According to r2SCAN + transition-state theory, H at an interstitial site in a-Ga2O3 (180-atom sample no. 5) (remark: a learned potential made the glass; not checked against measurements) has a D(H⁺)/D(D⁺) at 100 °C of 1.8, a D(H⁺)/D(D⁺) at 200 °C of 1.5, a D(H⁺)/D(D⁺) at 300 °C of 1.5 and a D(H⁺)/D(D⁺) at 400 °C of 1.4.